DFT results

| Crystal | Symmetry | System | Theory | Result |
|---|---|---|---|---|
| MoWS3Se | C2/m, monoclinic | 2D slab, 2 monolayers | r2SCAN+rVV10 | mean electron mass 0.47 m_e |
| Pd6Cu3AgSb2 | Cm | - | HSE06 | calculated band gap 0.00 eV |